Computed values

Task: estimate the r2SCAN+rVV10 result for BiGaO$_3$ (R$\bar{3}$).
Answer: volume per atom 14.5 A^3/atom